## Sc2GaAl3N6 (Cm)
DFT (PBE) results
electron effective mass: 0.32 electron masses

## MnCo2 (P-3m1)
PET-OMAD-S (machine-learned potential) results
volume: 10.0 Å³ per atom

## Mn3SeO6 (R3, no. 146)
DFT (PBE) results
largest spin moment on one atom: 4.708 μB

## Sn2C3Si3 (Cm, no. 8), +2.25% uniaxial deformation along [001], cell otherwise fixed
DFT-LDA results
density of states within about 0.2 eV of the Fermi level: 0.152 states/eV per atom
energy relative to the unstrained cell: 6.320 meV/atom
uniaxial stress, positive in tension: 5.660 GPa

## B2 TiNi (Pm-3m, no. 221)
DFT (PBEsol) results
density of states within about 0.2 eV of the Fermi level: 1.371 states/eV per atom
mean Fermi velocity: 3.454 10⁵ m/s

## Zr4Co4Ge7 (I4/mmm, no. 139)
DFT (PBE) results
formation energy: -0.62 eV per atom

## SmNi9In2 (P4/mbm)
DFT (PBE) results
lattice constant a: 8.245 Å
lattice constant c: 4.855 Å
experiment: a = 8.236, c = 4.83 Å (YNi9In2 type)

## fluorite-type CoSi2 (Fm-3m, no. 225)
PET-OMAD-S (machine-learned potential) results
remark: without LO-TO splitting
highest zone-center phonon: 339 cm⁻¹

## Ti3GeO8 (Cm, no. 8), -1.5% (100) biaxial strain
GFN1-xTB (tight binding) results
remark: doubtful: it relaxed to a cell whose proportions differ from the given one's by over 8%
electron effective mass: 1.52 electron masses

## ZnCdTe2 (Pmm2, no. 25), +1.5% (001) biaxial strain
DFT (PBE) results
longest distance from Te to its first shell of neighbours: 2.857 Å
strain normal to the (001) plane: -1.762 %

## fcc Li, +3% equibiaxial strain in (111), other strain components zero
DFT (PBE) results
density of states within about 0.2 eV of the Fermi level: 0.486 states/eV per atom
mean Fermi velocity: 8.411 10⁵ m/s
energy relative to the unstrained cell: 4.248 meV/atom
mean in-plane stress, positive in tension: 0.966 GPa

## Ge5Si3 (P3m1, no. 156)
GW (G0W0@PBEsol) results
remark: doubtful: the step to a band edge, which was taken from another method's bands, may not hold here
calculated smallest direct gap: 0.851 eV

## Ti2LaLiO6 (I-42m, no. 121), P = 1.5 GPa
DFT (PBE) results
calculated smallest direct gap: 2.130 eV

## Mo3WTaAs5 (P3m1, no. 156)
DFT (PBEsol) results
density of states within about 0.2 eV of the Fermi level: 0.456 states/eV per atom

## InAuSeTe (P3m1, no. 156), P = 2 GPa
PET-OMat-S (machine-learned potential) results
volume: 30.2 Å³ per atom

## VNb2FeO8 (Imm2, no. 44)
DFT (r2SCAN) results
largest spin moment on one atom: 4.100 μB

## matlockite-type BaFCl (P4/nmm, no. 129)
MACE-MPA-0 (machine-learned potential) results
remark: without LO-TO splitting
highest zone-center phonon: 272 cm⁻¹

## Zn3CdS4 (P3m1, no. 156), uniaxial strain ∥ [0001]: +2.4%
DFT (PBE) results
volume: 21.8 Å³ per atom

## Pb8SSe4Te3 (P3m1, no. 156)
DFT (PBE) results
density: 6.261 g/cm³
mean distance to the nearest neighbour: 2.984 Å
lattice constant a: 5.319 Å
lattice constant c: 25.86 Å
mean distance from the Pb site to its 4 nearest neighbours: 3.065 Å

## RhRu (Pm-3m, no. 221)
MACE-MPA-0 (machine-learned potential) results
volume: 14.6 Å³ per atom

## TaS2, two-dimensional (2D) nanosheet
SevenNet-l3i5 (machine-learned potential) results
lowest optical phonon at the zone centre (negative if imaginary): 139.2 cm⁻¹

## NiCo2Ru3 (P-3m1, no. 164)
DFT (PBE) results
density of states within about 0.2 eV of the Fermi level: 1.363 states/eV per atom
spin polarisation near the Fermi level: -7.63 %
largest spin moment on one atom: 1.270 μB

## Li3CuB4C4 (P2/m)
AM05 results
remark: doubtful: the gap is so narrow that the bands may be inverted
hole mass (harmonic mean over directions): 0.373 m_e

## rock-salt RbBr (Fm-3m), at 1 GPa
PW91+SOC results
hole mass (harmonic mean over directions): 1.266 m_e

## TaPb2LaO6 (C2/m, no. 12)
PET-OMat-S (machine-learned potential) results
volume: 15.8 Å³ per atom

## hexagonal LaH3O3
DFT (PBE) results
formation energy: -1.95 eV per atom
experiment: formation enthalpy -345 kcal/mol, or -2.137 eV/atom

## W2GeSi3 (Cm, no. 8)
DFT (r2SCAN) results
density of states within about 0.2 eV of the Fermi level: 0.082 states/eV per atom

## CsNaNb2O6 (P4/mmm)
DFT (PBE) results
remark: doubtful
electron effective mass: 0.40 electron masses

## Zn2MgO3 (Cm, no. 8), uniaxial strain ∥ [010]: -2%
rigid-ion Morse (force field) results
energy relative to the unstrained cell: 1.507 meV/atom
uniaxial stress, positive in tension: -2.080 GPa

## YAsSe2Te, sheet
hybrid DFT (HSE06) results
remark: doubtful
electron affinity: 5.57 eV

## fluorite-type CuAl2, +1.5% (001) biaxial strain
DFT (PBE) results
lowest optical phonon at the zone centre (negative if imaginary): 243.5 cm⁻¹

## Ni5CoFeMn (Pmm2, no. 25), +0.5% (001) biaxial strain
MACE-MPA-0 (machine-learned potential) results
energy relative to the unstrained cell: 0.425 meV/atom
mean in-plane stress, positive in tension: 1.192 GPa